DFT results

formula  space group  theory  distance between the nearest lanthanum and silver atoms [Å]  distance between the nearest barium and silver atoms [Å]
BaLa3Ag4  P4/mmm  r2SCAN  3.26  3.45